RPBE run on Cu_Ru substitutional defect at the coincidence-site interface of RuAl(110) and cubic (3C) SiC(111) with Si termination, one solute atom per 1.64 nm², with SiC strained 0.8% and -1.3% to fit a 13:20 surface-cell match at 16.1° rotation (remark: not checked against measurements; an idealized interface, with no sites tried inside the SiC) finished: segregation energy from a substitutional site in bulk RuAl (negative if bound) (most stable site) = -0.35 eV
optB88-vdW//r²SCAN+rVV10 run on clean (0001) surface of cobalt, inhibitor layer of butanethiol (bound by BuSH → C4H9S* + ½ H2), simulation cell cross-section 1.47 nm² (remark: r2SCAN+rVV10 missed its lab check on layers' densities and losses) finished: saturation coverage (until sites run out or further molecules gain over 1.5 eV less than the first) = 6.1 molecules per nm²